Calculated properties

crystal, space group, case, method, result, expt.
PtSe2, R-3m, T = 300 K, r²SCAN+rVV10, lattice thermal conductivity 59 W m⁻¹ K⁻¹; isotopically pure κph 63 W m⁻¹ K⁻¹; κph with boundary scattering for 100 nm grains 20 W m⁻¹ K⁻¹; lattice thermal diffusivity αL 34 mm²/s; isochoric heat capacity per unit volume 1.73 MJ/(m³ K); heat-capacity-weighted relative anharmonic linewidth (% of phonon frequency) 0.24, "PtSe2 (P-3m1): thermal conductivity 38.9 W/(m K) (in the basal plane, 42 nm thick flake, from Eg mode, optothermal Raman)"
Y3In3TiS8, R-3m, T = 300 K, r²SCAN+rVV10, lattice thermal conductivity 0.75 W m⁻¹ K⁻¹; isotopically pure κph 0.75 W m⁻¹ K⁻¹; κph with boundary scattering for 100 nm grains 0.73 W m⁻¹ K⁻¹; lattice thermal diffusivity αL 0.48 mm²/s; isochoric heat capacity per unit volume 1.54 MJ/(m³ K); heat-capacity-weighted relative anharmonic linewidth (% of phonon frequency) 7.7, -
PdCrF6, P-1, T = 600 K, r²SCAN+U, lattice thermal conductivity 4.7 W m⁻¹ K⁻¹; isotopically pure κph 4.7 W m⁻¹ K⁻¹; κph with boundary scattering for 100 nm grains 4.0 W m⁻¹ K⁻¹; lattice thermal diffusivity αL 1.4 mm²/s; isochoric heat capacity per unit volume 3.28 MJ/(m³ K); heat-capacity-weighted relative anharmonic linewidth (% of phonon frequency) 5.3, -
Cu2CdGeTe2Se2, C2, -, r²SCAN+rVV10, "Cu a-axis RMS displacement at 298 K 0.142 Å; RMS atomic displacement (Cu, b axis, 298 K) 0.136 Å; root-mean-square displacement of copper along the c axis at 298 K 0.134 Å; Cd a-axis RMS displacement at 298 K 0.140 Å; RMS atomic displacement (Cd, b axis, 298 K) 0.132 Å; root-mean-square displacement of cadmium along the c axis at 298 K 0.133 Å", -
Ba5Ir2O9, P321, T = 600 K, r2SCAN, lattice thermal conductivity 1.1 W m⁻¹ K⁻¹; isotopically pure κph 1.1 W m⁻¹ K⁻¹; κph with boundary scattering for 100 nm grains 0.99 W m⁻¹ K⁻¹; lattice thermal diffusivity αL 0.46 mm²/s; isochoric heat capacity per unit volume 2.38 MJ/(m³ K); heat-capacity-weighted relative anharmonic linewidth (% of phonon frequency) 4.4, -
AuOCl, R-3, T = 600 K, r2SCAN, frequency below which phonons contribute 50% of κL in 100 nm grains 32 cm^-1; frequency below which phonons contribute 90% of κL in 100 nm grains 94 cm^-1, -
Ba2Sr(PO4)2, R-3m, hole carriers, HSE06+SOC, maximum power factor per unit relaxation time (PF/τ) at 300 K 13 ×10¹⁰ W/(m K² s); maximum power factor per unit relaxation time (PF/τ) at 600 K 22 ×10¹⁰ W/(m K² s); maximum power factor per unit relaxation time (PF/τ) at 900 K 23 ×10¹⁰ W/(m K² s), -
CsYCdSe3, Cmcm, at 600 K, r²SCAN+rVV10, median vg of heat-carrying phonons along the κ_max direction 1.3 km/s; κ-weighted median phonon lifetime for transport along the most conductive direction 3.2 ps, -